DFT results

SrLaAuSTe2 (Cmcm), +0.8% (001) biaxial strain by PBEsol => volume per atom 28.2 Å^3/atom
Cs2SeI4 (I4/mmm), on the lattice of Cs2TeI4 by PBEsol => calculated band gap 1.55 eV
ScY3Ga2N6 (P3m1) by TASK => calculated direct band gap 2.084 eV
ThSi2-type yttrium disilicide (I4_1/amd) by r2SCAN => unit-cell parameter a 3.977 Å, lattice parameter c 14.55 Å, ρ 4.187 g/cm^3, average nearest-neighbour interatomic distance 2.582 Å, min. Y–1NN distance 3.057 Å, longest Y bond length in the first coordination shell 3.148 Å [experiment: a = 4.04, c = 13.42 Å (alpha-ThSi2 type), density 4.39 g/cm³ (tetragonal, theoretical density)]
TaRh2Ni (P4/mmm) by r2SCAN => product of resistivity and electron mean free path in the ab plane 9.455 10⁻¹⁶ Ω m², c-axis resistivity–mean free path product 11.67 10⁻¹⁶ Ω m²
Ta4MoPd (P4/mmm) by r2SCAN => volume per atom 17.1 Å^3/atom
Ba2SrRe2O8 (R-3m) by PET-OMat-S (machine-learned potential) (remark: not the ground state) => highest Γ-point phonon frequency of the simulation cell 811.4 cm⁻¹
ZrCuGa2 (P4/nmm) by optB88-vdW => volume per atom 16.8 Å^3/atom